Computed values

| formula | symmetry | case | functional | result |
|---|---|---|---|---|
| CaHfLa2O6 | No. 14 | silver dopant on a calcium site, sublattice concentration 1/4 | DFT-r2SCAN | cell spin magnetic moment 1 μ_B; largest on-site spin moment 0.454 μ_B |
| Ca6Mg2N | No. 225 | - | DFT-PBEsol | volume per atom 29.5 A^3/atom |
| Ca2PdCuP2 | P-6m2 | Mg substituting for Ca, 1 in 18 | optB88-vdW | density of states N(E) averaged over approximately E_F ± 0.4 eV 0.217 states/eV per atom |
| (1 1 0) Ag3Au surface | No. 63 | 9.9 Å thick layer | DFT-r2SCAN | surface energy 1.17 J/m2 |